DFT results

crystal & space group & case & theory & remark & result \\
\hline
CuV2O6 (copper metavanadate) & P-1, #2 & temperature: 300 & Boltzmann equation in PBEsol & without scattering by spins & mean lattice thermal conductivity at 300 K by the Boltzmann equation in PBEsol 3.28 W/(m K); lattice thermal conductivity in its worst direction at 300 K by the Boltzmann equation in PBEsol 1.82 W/(m K); ratio of the best direction's lattice thermal conductivity to the worst's at 300 K by the Boltzmann equation in PBEsol 2.54 \\
potassium aluminum antimonide KAlSb4 & Pnma, #62 & temperature: 300 & Boltzmann equation in PBEsol & - & mean lattice thermal conductivity at 300 K by the Boltzmann equation in PBEsol 0.89 W/(m K); lattice thermal conductivity in its worst direction at 300 K by the Boltzmann equation in PBEsol 0.44 W/(m K); ratio of the best direction's lattice thermal conductivity to the worst's at 300 K by the Boltzmann equation in PBEsol 4.09; mean width of the phonons, as a share of their frequency, at 300 K by the Boltzmann equation in PBEsol 2.27 %; share of the lattice thermal conductivity that is tunnelling between modes at 300 K by the Boltzmann equation in PBEsol 9.05 % \\